Relaxed structures from a DFT study of these cases:
- a Ge dangling bond (backed by three Ge) with added SH near the interface of HfO2 on Ge(001)
- a Ge dangling bond (backed by three Ge) near the interface of HfO2 on Ge(001)

They can include metastable forms and reference structures, such as a clean host or a free molecule. Learned potentials proposed many of the starting structures, and made any amorphous part.

A periodic cell (Ge88H4Hf37O86S), relaxed in r2SCAN:
216
Lattice="11.3521 0 0 0 11.3521 0 -0.0988 -0.4446 27.7928" pbc="T T T"
Ge 11.06 8.823 0.434
Ge 0.425 2.496 0.481
Ge 8.175 5.52 0.519
Ge 5.888 7.971 0.495
Ge 8.755 0.025 0.633
Ge 2.71 0.059 0.625
Ge 3.283 5.08 0.722
Ge 5.035 3.27 0.941
Ge 9.807 7.056 1.686
Ge 7.078 9.84 1.71
Ge 10.096 1.443 2.033
Ge 1.45 4.133 1.994
Ge 4.228 6.954 1.978
Ge 1.3 9.922 1.958
Ge 4.136 1.364 2.107
Ge 6.97 4.153 2.116
Ge 11.266 5.643 3.185
Ge 2.77 8.45 3.284
Ge 8.473 8.456 3.251
Ge 5.672 11.225 3.261
Ge 8.521 2.767 3.386
Ge 0 -0.056 3.493
Ge 2.719 2.715 3.545
Ge 5.648 5.654 3.509
Ge 7.09 1.278 4.725
Ge 1.357 6.998 4.683
Ge 4.225 9.855 4.726
Ge 4.214 4.167 4.836
Ge 9.911 4.255 4.753
Ge 7.088 7.103 4.808
Ge 9.87 9.829 4.763
Ge 1.357 1.333 4.961
Ge 11.314 8.405 6.139
Ge 8.473 -0.099 6.184
Ge 5.676 2.72 6.159
Ge 11.277 2.813 6.246
Ge 2.769 5.608 6.162
Ge 8.492 5.652 6.194
Ge 5.63 8.472 6.204
Ge 2.846 11.249 6.237
Ge 4.277 1.336 7.627
Ge 9.858 1.346 7.615
Ge 1.395 4.214 7.629
Ge 7.071 4.175 7.57
Ge 4.187 7.021 7.582
Ge 9.922 7.033 7.629
Ge 1.378 9.808 7.581
Ge 7.067 9.87 7.626
Ge 11.311 -0.104 8.976
Ge 2.838 2.776 9.008
Ge 8.475 2.791 9.029
Ge -0.023 5.612 9.044
Ge 5.613 5.581 8.968
Ge 2.768 8.405 9.024
Ge 8.51 8.472 9.038
Ge 5.676 -0.079 9.052
Ge 1.389 1.321 10.347
Ge 7.052 7.006 10.348
Ge 7.089 1.362 10.449
Ge 9.945 4.169 10.449
Ge 4.209 9.828 10.389
Ge 4.223 4.204 10.469
Ge 1.343 7.033 10.499
Ge 9.935 9.88 10.506
Ge 2.786 -0.086 11.756
Ge 0.018 2.683 11.828
Ge 8.511 5.66 11.768
Ge 5.611 8.377 11.765
Ge 8.562 0.026 11.896
Ge 5.665 2.759 11.852
Ge 2.72 5.568 11.888
Ge -0.02 8.462 11.992
Ge 7.037 9.9 13.072
Ge 4.141 1.355 13.176
Ge 7.27 4.083 13.163
Ge 4.177 6.968 13.236
Ge 1.308 4.142 13.32
Ge 1.469 9.927 13.341
Ge 10.034 1.343 13.428
Ge 9.879 6.991 13.367
Ge 5.871 5.632 14.309
Ge 5.491 -0.19 14.435
Ge 8.171 8.349 14.543
Ge 9.116 3.282 14.629
Ge 10.801 5.091 14.562
Ge 3.169 8.725 14.618
Ge 2.61 2.542 14.679
O 6.743 7.211 14.707
Ge 0.258 0.082 14.902
O 4.378 9.977 15.23
O 1.469 1.344 15.527
H 6.312 0.468 15.561
O 5.803 5.193 16.023
H 11.25 5.344 15.989
O 3.547 2.844 16.103
O 2.561 8.452 16.217
O 8.727 2.987 16.338
O 2.967 5.623 16.331
O 7.979 8.797 16.251
O 10.868 10.782 16.323
O 8.438 5.907 16.668
Hf 6.557 7.097 16.861
O -0.023 7.905 17.017
O 4.924 8.033 17.2
O 4.298 0.511 17.302
Hf 1.808 6.891 17.415
O 8.057 0.485 17.474
O 5.776 3.008 17.48
Hf 7.487 4.16 17.481
Hf 3.973 4.4 17.519
Hf 3.98 9.782 17.544
O 2.052 10.638 17.521
Hf 2.402 1.302 17.706
Hf 6.175 1.079 17.915
O 0.238 5.64 17.922
Hf 0.227 9.705 18.028
O 2.183 3.327 18.079
Hf 8.156 9.812 18.145
Hf 9.807 6.717 18.201
O 6.086 10.249 18.191
O 5.832 5.599 18.366
Hf 9.715 1.552 18.494
O 7.599 7.691 18.518
O 0.484 1.203 18.56
O 9.848 10.894 18.811
O 2.8 5.677 18.864
O 1.854 8.324 18.88
O 9.844 8.618 18.864
O 8.03 2.707 18.982
O 10.449 3.469 18.963
O 8.315 5.244 18.973
Hf 0.894 4.257 19.279
O 3.928 9.88 19.555
O 2.871 1.116 19.73
O 5.74 0.965 19.814
O 4.235 3.75 19.823
Hf 6.778 6.419 19.934
O 0.556 10.206 20.055
O 7.754 10.173 20.119
O 10.223 6.138 20.176
Hf 9.064 4.021 20.473
O 5.952 8.146 20.488
Hf 5.736 10.219 20.52
O 10.088 1.363 20.591
Hf 0.981 0.852 20.652
Hf 2.412 9.085 20.741
O 1.255 2.869 20.815
Hf 3.407 5.43 20.814
Hf 4.424 2.077 20.853
Hf 9.613 10.361 20.924
O 1.251 5.446 20.987
O 7.844 5.424 21.346
O 3.349 7.349 21.317
O 5.366 5.772 21.466
O 10.469 3.944 21.908
Hf 10.992 6.741 21.931
O 9.563 8.553 21.893
O 8.085 3.007 22.048
O 4.191 9.532 22.02
O 2.038 10.833 21.961
O 0.914 8.318 22.125
O 5.45 0.291 22.157
O 10.933 -0.142 22.345
O 8.421 0.112 22.329
O 5.355 3.133 22.433
Hf 5.177 7.746 22.391
O 3.24 1.732 22.467
O 3.048 4.375 22.485
Hf 1.023 3.899 22.613
Hf 9.682 1.822 22.732
O 6.781 9.178 22.697
Hf 6.775 4.479 22.779
Hf 3.686 -0.142 23.256
O 0.381 2.052 23.376
O 9.573 6.427 23.372
O 6.794 6.687 23.372
Hf 0.631 9.876 23.443
O 0.698 5.742 23.514
Hf 6.848 -0.235 23.644
Hf 8.419 8.188 23.639
Hf 3.882 3.216 23.917
O 4.634 7.519 24.328
O 2.475 9.867 24.286
O 9.59 3.423 24.428
O 10.376 9.051 24.427
O 6.845 1.632 24.462
O 9.365 0.993 24.616
O 1.908 3.699 24.641
O 4.943 4.756 24.64
O 5.037 10.452 24.605
O 7.414 4.526 24.743
O 3.173 1.416 24.933
O 8.018 9.888 24.857
O 0.346 -0.143 25.132
Hf 9.406 5.373 25.089
Hf 1.168 1.73 25.22
Hf 6.112 6.315 25.28
Hf 1.497 5.735 25.432
O 8.143 6.999 25.469
Hf 8.233 2.456 25.577
Hf 3.711 8.895 25.564
Hf 9.755 10.638 25.575
O 2.233 7.529 25.712
H 4.737 1.577 26.173
O 11.056 5.74 26.159
O -0.091 2.499 26.638
O 5.259 7.825 26.649
S 5.823 1.963 26.91
O 2.664 4.919 26.901
H 0.296 8.01 26.922
O 8.589 0.571 26.95
O 8.679 4.138 26.955
O 3.422 9.995 27.244
O 1.599 0.896 27.613
O 6.689 6.049 27.613
O 9.863 9.758 27.586

A periodic cell (Ge88H4Hf37O86S), relaxed in r2SCAN:
216
Lattice="11.3521 0 0 0 11.3521 0 -0.0988 -0.4446 27.7928" pbc="T T T"
Ge 0.332 2.42 0.498
Ge 8.177 5.511 0.549
Ge 5.884 7.932 0.508
Ge 11.109 8.749 0.477
Ge 2.65 0.03 0.638
Ge 3.288 4.999 0.609
Ge 8.789 11.289 0.648
Ge 5.093 3.22 0.721
Ge 9.823 7.02 1.708
Ge 7.091 9.784 1.711
Ge 1.443 4.098 1.914
Ge 4.196 6.884 1.924
Ge 4.189 1.341 1.975
Ge 1.312 9.872 1.999
Ge 10.069 1.383 2.075
Ge 6.953 4.085 2.059
Ge 11.291 5.6 3.17
Ge 5.682 11.208 3.217
Ge 2.785 8.392 3.284
Ge 8.485 8.42 3.258
Ge 2.768 2.697 3.442
Ge 8.497 2.73 3.382
Ge 5.63 5.594 3.456
Ge 0.005 11.253 3.515
Ge 7.073 1.25 4.718
Ge 9.917 4.222 4.726
Ge 1.358 6.962 4.681
Ge 4.241 9.83 4.694
Ge 4.206 4.135 4.807
Ge 7.08 7.05 4.769
Ge 9.869 9.799 4.774
Ge 1.41 1.322 4.903
Ge 5.665 2.7 6.144
Ge 2.775 5.578 6.148
Ge 11.319 8.377 6.137
Ge 11.311 2.791 6.204
Ge 8.5 5.627 6.17
Ge 5.646 8.448 6.173
Ge 2.865 11.231 6.21
Ge 8.471 11.234 6.175
Ge 7.07 4.159 7.545
Ge 4.281 1.319 7.621
Ge 9.878 1.334 7.579
Ge 1.398 4.199 7.619
Ge 4.194 7.005 7.553
Ge 9.919 7.015 7.621
Ge 1.387 9.798 7.557
Ge 7.073 9.849 7.614
Ge 5.623 5.578 8.949
Ge -0.033 -0.112 8.953
Ge 5.692 -0.09 9.044
Ge 2.843 2.766 9.001
Ge 8.49 2.783 8.992
Ge -0.018 5.606 9.037
Ge 2.781 8.396 8.996
Ge 8.517 8.463 9.035
Ge 1.386 1.315 10.332
Ge 7.05 7.005 10.345
Ge 7.116 1.363 10.435
Ge 9.936 4.168 10.427
Ge 4.217 9.817 10.366
Ge 4.232 4.208 10.454
Ge 1.355 7.042 10.485
Ge 9.945 9.885 10.496
Ge 2.797 -0.095 11.723
Ge 0.009 2.691 11.799
Ge 5.68 2.763 11.833
Ge 8.51 5.659 11.76
Ge 5.612 8.384 11.766
Ge 8.592 0.04 11.903
Ge 2.727 5.577 11.879
Ge -0.002 8.482 11.987
Ge 4.138 1.359 13.128
Ge 7.044 9.921 13.065
Ge 7.267 4.093 13.167
Ge 4.169 6.986 13.246
Ge 1.304 4.136 13.28
Ge 9.888 7.004 13.344
Ge 1.487 9.963 13.342
Ge 10.071 1.373 13.446
Ge 5.87 5.658 14.304
Ge 5.493 -0.154 14.414
Ge 10.819 5.11 14.535
Ge 8.188 8.374 14.528
Ge 2.667 2.598 14.631
Ge 9.124 3.311 14.633
Ge 3.167 8.751 14.633
O 6.76 7.239 14.698
Ge 0.363 0.176 14.932
O 4.371 10.026 15.225
H 6.289 0.515 15.551
O 1.593 1.414 15.587
O 3.827 3.231 15.722
O 5.814 5.269 16.031
H 11.273 5.38 15.958
O 2.545 8.531 16.239
O 8.017 8.837 16.242
O 8.736 3.04 16.345
O 2.963 5.779 16.276
O 10.95 10.852 16.329
O 8.441 5.955 16.672
Hf 6.58 7.148 16.854
O 11.281 7.969 17.057
O 4.943 8.094 17.173
O 4.261 0.614 17.333
Hf 4.02 4.503 17.358
Hf 1.792 6.949 17.43
O 8.032 0.565 17.503
O 5.787 3.074 17.483
Hf 7.502 4.206 17.491
Hf 4.013 9.842 17.517
O 2.055 10.637 17.596
Hf 6.148 1.156 17.948
O 2.309 3.311 17.895
O 0.242 5.67 17.901
Hf 2.348 1.254 17.956
Hf 0.216 9.768 18.053
Hf 8.132 9.89 18.127
Hf 9.803 6.802 18.195
O 6.076 10.318 18.152
O 5.829 5.661 18.361
O 7.614 7.75 18.515
Hf 9.688 1.616 18.57
O 0.447 1.303 18.656
O 2.824 5.659 18.807
O 9.849 10.947 18.774
O 1.803 8.342 18.923
O 8.026 2.778 19.014
O 10.463 3.54 18.977
O 8.304 5.3 18.98
O 9.845 8.697 18.982
Hf 0.99 4.231 19.152
O 3.943 9.882 19.537
O 5.73 0.986 19.852
O 2.834 1.098 19.905
O 4.228 3.737 19.925
Hf 6.776 6.468 19.937
O 10.199 6.238 20.104
O 7.746 10.203 20.099
O 0.547 10.304 20.081
Hf 9.123 4.144 20.48
O 5.97 8.193 20.519
Hf 5.714 10.259 20.54
O 10.033 1.415 20.678
Hf 2.401 9.121 20.739
O 1.21 2.931 20.751
Hf 3.397 5.433 20.801
Hf 0.867 0.912 20.915
O 1.291 5.443 20.881
Hf 9.654 10.177 20.852
Hf 4.44 2.09 20.959
O 3.35 7.379 21.28
O 7.836 5.487 21.355
O 5.357 5.789 21.468
O 10.488 4.451 21.923
Hf 10.921 6.667 21.915
O 9.478 8.442 21.876
O 8.144 3.085 22.038
O 0.875 8.282 22.033
O 4.185 9.58 22.011
O 1.978 10.839 22.066
O 5.409 0.335 22.222
O 8.372 -0.041 22.319
O 10.846 -0.34 22.357
Hf 5.129 7.766 22.386
O 3.187 1.773 22.501
Hf 0.974 3.96 22.526
O 3.024 4.417 22.531
O 5.338 3.109 22.616
Hf 9.389 1.606 22.754
Hf 6.764 4.511 22.782
O 6.733 9.191 22.768
O 0.269 1.977 22.996
Hf 3.618 -0.105 23.344
O 9.558 6.437 23.444
O 6.752 6.711 23.37
Hf 0.654 9.737 23.436
O 0.798 5.844 23.489
Hf 6.786 -0.295 23.689
Hf 8.389 8.168 23.666
Hf 3.738 3.228 24.005
O 2.546 9.68 24.21
O 7.53 1.541 24.305
O 4.61 7.556 24.335
O 10.38 8.927 24.435
O 9.729 3.454 24.517
O 1.664 3.624 24.574
O 9.896 0.98 24.737
O 7.395 4.6 24.702
O 4.828 4.798 24.718
O 5.036 10.618 24.704
O 2.795 1.316 24.838
O 8.089 9.927 24.858
Hf 0.781 1.665 24.989
Hf 9.341 5.404 25.128
O 0.488 -0.381 25.163
Hf 6.065 6.314 25.271
Hf 1.441 5.692 25.403
O 8.095 7.05 25.501
Hf 3.631 8.809 25.631
Hf 9.871 10.489 25.61
Hf 8.655 2.344 25.755
O 2.211 7.459 25.856
O 11.028 5.725 26.171
S 5.703 2.275 26.4
H 5.476 0.942 26.451
O 10.982 2.309 26.669
O 5.248 7.809 26.669
O 2.654 4.745 26.777
O 8.603 0.469 26.952
O 8.681 4.136 26.976
H 0.356 7.943 26.972
O 3.373 9.989 27.248
O 6.69 6.02 27.626
O 9.913 9.682 27.614
O 1.464 0.81 27.685

A periodic cell (Ge88H4Hf37O86S), relaxed in r2SCAN:
216
Lattice="11.3521 0 0 0 11.3521 0 -0.0988 -0.4446 27.7928" pbc="T T T"
Ge 0.337 2.434 0.514
Ge 5.889 7.958 0.528
Ge 11.127 8.749 0.502
Ge 2.653 0.052 0.631
Ge 5.178 3.192 0.603
Ge 3.316 4.944 0.618
Ge 8.173 5.515 0.553
Ge 8.793 11.278 0.673
Ge 9.835 7.012 1.712
Ge 7.098 9.787 1.743
Ge 4.223 1.371 1.934
Ge 1.466 4.09 1.944
Ge 4.186 6.876 1.906
Ge 1.324 9.893 2.008
Ge 10.075 1.387 2.087
Ge 6.944 4.079 2.053
Ge 11.302 5.596 3.179
Ge 5.671 11.219 3.215
Ge 2.793 8.396 3.281
Ge 8.499 8.411 3.27
Ge 2.791 2.672 3.443
Ge 8.499 2.74 3.382
Ge 5.633 5.597 3.446
Ge 0.011 11.256 3.529
Ge 7.076 1.252 4.716
Ge 9.926 4.219 4.734
Ge 1.368 6.965 4.683
Ge 4.25 9.829 4.697
Ge 4.214 4.133 4.801
Ge 7.082 7.043 4.772
Ge 9.877 9.797 4.784
Ge 1.425 1.319 4.913
Ge 5.673 2.702 6.146
Ge 2.784 5.575 6.146
Ge -0.023 8.375 6.144
Ge 11.323 2.789 6.209
Ge 8.505 5.623 6.175
Ge 5.655 8.446 6.176
Ge 2.873 11.223 6.219
Ge 8.475 11.235 6.176
Ge 4.29 1.318 7.624
Ge 9.887 1.331 7.581
Ge 1.408 4.198 7.623
Ge 7.078 4.156 7.552
Ge 4.203 7.001 7.555
Ge 9.926 7.012 7.624
Ge 1.397 9.792 7.567
Ge 7.08 9.847 7.618
Ge -0.025 -0.116 8.958
Ge 5.7 -0.092 9.049
Ge 2.852 2.763 9.005
Ge 8.499 2.778 8.997
Ge -0.009 5.604 9.04
Ge 5.631 5.574 8.954
Ge 2.79 8.389 9.003
Ge 8.525 8.461 9.039
Ge 1.396 1.31 10.336
Ge 7.057 7.003 10.349
Ge 7.125 1.358 10.441
Ge 9.947 4.163 10.43
Ge 4.226 9.813 10.372
Ge 4.241 4.204 10.46
Ge 1.364 7.036 10.492
Ge 9.954 9.881 10.502
Ge 2.805 -0.1 11.731
Ge 0.02 2.684 11.804
Ge 5.687 2.756 11.838
Ge 8.519 5.655 11.761
Ge 5.62 8.381 11.773
Ge 8.6 0.034 11.91
Ge 2.736 5.571 11.886
Ge 0.007 8.478 11.993
Ge 4.146 1.352 13.138
Ge 7.05 9.918 13.072
Ge 7.278 4.086 13.166
Ge 1.315 4.127 13.287
Ge 4.176 6.982 13.255
Ge 9.897 6.998 13.345
Ge 1.497 9.956 13.352
Ge 10.083 1.365 13.452
Ge 5.881 5.647 14.305
Ge 5.5 -0.16 14.427
Ge 10.829 5.104 14.536
Ge 8.196 8.367 14.528
Ge 2.676 2.588 14.646
Ge 9.135 3.305 14.631
Ge 3.174 8.745 14.65
O 6.768 7.231 14.702
Ge 0.375 0.172 14.942
O 4.378 10.021 15.244
H 6.291 0.512 15.567
O 1.604 1.405 15.609
O 3.828 3.222 15.744
O 5.834 5.252 16.035
H 11.281 5.377 15.957
O 8.023 8.827 16.246
O 8.744 3.033 16.345
O 2.983 5.771 16.302
O 2.557 8.52 16.26
O 10.967 10.845 16.343
O 8.454 5.951 16.673
Hf 6.59 7.138 16.851
O -0.051 7.949 17.064
O 4.957 8.085 17.187
O 4.273 0.608 17.36
Hf 4.034 4.492 17.374
O 8.041 0.555 17.511
O 5.793 3.063 17.501
Hf 7.508 4.197 17.481
Hf 1.808 6.934 17.451
Hf 4.027 9.832 17.533
O 2.067 10.626 17.623
O 2.329 3.298 17.931
O 0.26 5.652 17.917
Hf 6.163 1.147 17.97
Hf 2.365 1.24 17.982
Hf 0.224 9.752 18.058
Hf 8.139 9.875 18.126
Hf 9.816 6.787 18.192
O 6.084 10.311 18.165
O 5.827 5.648 18.365
O 7.615 7.739 18.52
Hf 9.697 1.601 18.577
O 0.463 1.288 18.693
O 2.836 5.636 18.847
O 9.857 10.933 18.773
O 1.809 8.325 18.941
O 8.037 2.766 19.012
O 10.479 3.522 18.987
O 8.309 5.289 18.971
O 9.849 8.683 18.969
Hf 1.005 4.222 19.174
O 3.954 9.869 19.556
O 5.752 0.975 19.881
O 2.857 1.097 19.935
Hf 6.775 6.461 19.93
O 4.257 3.726 19.989
O 10.212 6.217 20.104
O 7.753 10.189 20.102
O 0.543 10.287 20.092
Hf 9.13 4.137 20.465
O 5.96 8.175 20.521
Hf 5.73 10.245 20.563
O 10.021 1.38 20.684
Hf 2.402 9.101 20.749
O 1.215 2.918 20.782
Hf 0.856 0.9 20.925
O 1.296 5.424 20.917
Hf 3.397 5.405 20.854
Hf 9.657 10.196 20.852
Hf 4.462 2.068 20.993
O 7.853 5.497 21.341
O 3.357 7.356 21.298
O 5.369 5.771 21.506
O 10.474 4.435 21.933
Hf 10.919 6.65 21.922
O 9.495 8.444 21.862
O 8.126 3.081 22.013
O 0.879 8.258 22.044
O 4.177 9.564 22.017
O 1.969 10.821 22.071
O 8.363 -0.058 22.338
O 5.389 0.338 22.251
O 10.844 -0.343 22.37
Hf 5.133 7.763 22.397
O 3.175 1.753 22.518
Hf 0.951 3.945 22.554
O 3.018 4.406 22.616
O 5.317 3.13 22.704
O 6.727 9.221 22.732
Hf 9.357 1.599 22.794
Hf 6.79 4.504 22.752
O 0.231 1.976 23.027
Hf 3.599 -0.163 23.352
O 9.54 6.433 23.439
O 6.775 6.757 23.358
Hf 0.636 9.716 23.441
O 0.768 5.814 23.514
Hf 8.41 8.19 23.627
Hf 6.765 -0.298 23.722
Hf 3.646 3.086 24.027
O 2.523 9.635 24.211
O 7.558 1.546 24.257
O 4.614 7.477 24.347
O 10.364 8.913 24.432
O 9.643 3.446 24.526
O 1.637 3.58 24.603
O 7.323 4.677 24.688
O 5.004 10.493 24.672
O 9.887 0.973 24.775
O 2.76 1.275 24.83
O 8.076 9.921 24.857
Hf 0.719 1.634 25.029
O 4.775 4.746 25.015
Hf 9.337 5.383 25.13
O 0.471 10.941 25.178
Hf 6.164 6.428 25.299
Hf 1.426 5.678 25.438
O 8.112 7.095 25.502
H 5.269 4.084 25.568
Hf 3.646 8.801 25.637
Hf 9.857 10.469 25.633
Hf 8.585 2.313 25.808
O 2.239 7.42 25.858
O 10.998 5.744 26.173
S 5.81 2.209 26.405
O 10.955 2.326 26.692
O 5.307 7.885 26.672
O 2.536 4.702 26.84
O 8.624 0.446 26.965
O 8.666 4.168 26.95
H 0.372 7.947 26.994
O 3.296 9.955 27.23
O 6.71 6.062 27.622
O 9.911 9.665 27.629
O 1.448 0.818 27.664

A periodic cell (Ge88H4Hf37O86S), relaxed in HSE06:
216
Lattice="11.3521 0 0 0 11.3521 0 -0.0988 -0.4446 27.7928" pbc="T T T"
Ge 0.338 2.4 0.516
Ge 5.883 7.924 0.519
Ge 11.109 8.732 0.499
Ge 3.28 4.994 0.632
Ge 8.174 5.505 0.559
Ge 2.652 0.01 0.653
Ge 5.087 3.216 0.741
Ge 8.8 11.26 0.659
Ge 9.822 7.003 1.726
Ge 7.094 9.769 1.725
Ge 1.443 4.079 1.934
Ge 4.202 6.872 1.944
Ge 4.189 1.328 1.986
Ge 1.313 9.857 2.019
Ge 10.071 1.365 2.089
Ge 6.953 4.079 2.073
Ge 11.292 5.586 3.182
Ge 5.687 11.198 3.225
Ge 2.787 8.377 3.298
Ge 8.485 8.406 3.272
Ge 8.498 2.718 3.388
Ge 2.772 2.683 3.456
Ge 5.634 5.584 3.474
Ge 0.009 11.242 3.532
Ge 7.075 1.24 4.726
Ge 9.917 4.21 4.735
Ge 1.358 6.949 4.69
Ge 4.244 9.82 4.701
Ge 4.208 4.124 4.818
Ge 7.081 7.042 4.785
Ge 9.869 9.787 4.784
Ge 1.413 1.312 4.918
Ge 11.32 8.366 6.144
Ge 5.668 2.689 6.152
Ge 11.311 2.783 6.212
Ge 2.775 5.567 6.155
Ge 8.503 5.617 6.18
Ge 5.646 8.441 6.183
Ge 2.87 11.22 6.22
Ge 8.473 11.226 6.181
Ge 4.283 1.311 7.63
Ge 9.878 1.327 7.584
Ge 1.397 4.191 7.626
Ge 7.07 4.15 7.551
Ge 4.192 6.998 7.557
Ge 9.92 7.007 7.629
Ge 1.388 9.788 7.562
Ge 7.073 9.844 7.619
Ge 11.319 -0.12 8.954
Ge 2.842 2.759 9.005
Ge 8.491 2.776 8.997
Ge -0.015 5.6 9.043
Ge 5.622 5.571 8.95
Ge 2.781 8.388 9.002
Ge 8.517 8.46 9.037
Ge 5.694 -0.097 9.052
Ge 1.385 1.307 10.333
Ge 7.046 7.004 10.34
Ge 7.117 1.356 10.44
Ge 9.936 4.162 10.428
Ge 4.218 9.811 10.37
Ge 4.228 4.205 10.454
Ge 1.356 7.036 10.492
Ge 9.945 9.88 10.498
Ge 2.796 -0.101 11.724
Ge 8.512 5.665 11.749
Ge 0.007 2.683 11.797
Ge 5.674 2.758 11.825
Ge 5.612 8.378 11.768
Ge 8.594 0.036 11.907
Ge 2.729 5.573 11.885
Ge -0.001 8.48 11.987
Ge 4.135 1.358 13.126
Ge 7.258 4.101 13.139
Ge 7.043 9.916 13.064
Ge 1.3 4.128 13.277
Ge 4.169 6.988 13.253
Ge 9.884 7.007 13.338
Ge 1.483 9.959 13.343
Ge 10.068 1.371 13.447
Ge 5.878 5.663 14.304
Ge 5.486 -0.161 14.41
Ge 10.806 5.102 14.521
Ge 8.19 8.373 14.531
Ge 2.658 2.59 14.632
Ge 9.097 3.316 14.602
Ge 3.162 8.749 14.644
O 6.774 7.233 14.695
Ge 0.362 0.171 14.932
O 4.358 10.03 15.213
H 6.289 0.505 15.544
O 1.587 1.407 15.57
O 3.803 3.233 15.724
H 11.257 5.371 15.945
O 5.819 5.268 16.024
O 2.551 8.525 16.25
O 8.027 8.839 16.238
O 8.669 3.062 16.294
O 2.959 5.78 16.287
O 10.971 10.827 16.322
O 8.444 5.965 16.684
Hf 6.591 7.148 16.851
O 11.288 7.957 17.07
O 4.966 8.117 17.151
O 4.263 0.614 17.344
Hf 4.01 4.497 17.354
Hf 1.788 6.944 17.441
O 8.036 0.57 17.532
O 5.779 3.077 17.496
Hf 7.492 4.212 17.496
Hf 4.021 9.846 17.518
O 2.061 10.636 17.609
O 2.31 3.301 17.909
O 0.243 5.66 17.909
Hf 2.35 1.246 17.978
Hf 6.15 1.16 17.959
Hf 0.221 9.759 18.062
Hf 8.136 9.888 18.137
Hf 9.807 6.795 18.2
O 6.078 10.33 18.169
O 5.836 5.67 18.353
O 7.608 7.759 18.515
Hf 9.69 1.607 18.619
O 0.449 1.298 18.675
O 2.82 5.647 18.816
O 9.856 10.937 18.778
O 1.797 8.338 18.932
O 8.033 2.794 19.013
O 10.465 3.533 18.991
O 8.304 5.312 18.983
O 9.843 8.693 18.978
Hf 0.993 4.227 19.163
O 3.946 9.868 19.536
O 5.725 0.992 19.859
O 2.834 1.095 19.921
O 4.224 3.738 19.949
Hf 6.775 6.476 19.935
O 10.202 6.231 20.114
O 7.752 10.208 20.106
O 0.547 10.299 20.091
Hf 9.128 4.168 20.483
O 5.98 8.199 20.536
Hf 5.715 10.263 20.533
O 10.029 1.395 20.693
Hf 2.405 9.117 20.744
O 1.202 2.925 20.763
Hf 3.398 5.432 20.812
Hf 0.868 0.905 20.925
O 1.296 5.433 20.89
Hf 9.657 10.181 20.865
Hf 4.444 2.092 20.977
O 3.356 7.38 21.291
O 7.829 5.495 21.351
O 5.359 5.797 21.465
O 10.491 4.462 21.933
Hf 10.921 6.668 21.928
O 9.489 8.447 21.891
O 8.157 3.098 22.042
O 0.882 8.282 22.042
O 4.191 9.585 22.009
O 1.981 10.834 22.074
O 5.418 0.332 22.225
O 8.38 -0.037 22.333
O 10.855 -0.337 22.363
Hf 5.133 7.772 22.392
O 3.199 1.768 22.516
Hf 0.974 3.963 22.532
O 3.023 4.412 22.538
O 5.34 3.116 22.627
Hf 9.386 1.613 22.777
Hf 6.766 4.519 22.779
O 6.739 9.188 22.791
O 0.262 1.987 23.011
Hf 3.628 -0.111 23.35
O 6.742 6.708 23.371
Hf 0.661 9.738 23.44
O 0.796 5.841 23.495
O 9.556 6.44 23.455
Hf 6.795 -0.297 23.696
Hf 8.394 8.168 23.678
Hf 3.737 3.23 24.012
O 2.553 9.683 24.22
O 7.549 1.536 24.323
O 4.617 7.562 24.345
O 10.389 8.93 24.443
O 9.71 3.447 24.535
O 1.664 3.629 24.583
O 7.379 4.618 24.699
O 4.811 4.795 24.744
O 5.042 10.633 24.707
O 9.907 0.977 24.754
O 2.797 1.328 24.846
O 8.101 9.928 24.864
Hf 0.786 1.664 24.996
Hf 9.324 5.399 25.133
O 0.493 -0.38 25.165
Hf 6.058 6.312 25.271
Hf 1.43 5.69 25.416
O 8.085 7.051 25.5
Hf 3.624 8.798 25.643
Hf 9.88 10.483 25.619
Hf 8.67 2.324 25.78
O 2.201 7.458 25.852
O 11.013 5.727 26.167
S 5.709 2.263 26.434
H 5.459 0.938 26.477
O 10.995 2.295 26.69
O 5.237 7.793 26.686
O 2.621 4.77 26.819
O 8.614 0.444 26.97
O 8.669 4.133 26.982
H 0.368 7.91 27.005
O 3.371 9.972 27.264
O 9.92 9.659 27.625
O 1.46 0.785 27.72
O 6.704 6.03 27.651
